Q: What does r²SCAN give for GePdSr (P21/c, No. 14)?
A: The plasma frequency is 2.56 eV, the r.m.s. Fermi speed is 4.86 ×10⁵ m/s, the ρ_0λ product is 38.2 ×10⁻¹⁶ Ω m², the lowest free-carrier plasma energy is 2.30 eV, the ω_p,max is 2.86 eV and the product of resistivity and electron mean free path along the most favourable axis is 32.1 ×10⁻¹⁶ Ω m².

Task: estimate the r²SCAN result for CN3Ti4 (Pm-3m, No. 221).
Answer: plasma frequency 6.54 eV, r.m.s. Fermi speed 6.63 ×10⁵ m/s and ρ_0λ product 7.77 ×10⁻¹⁶ Ω m²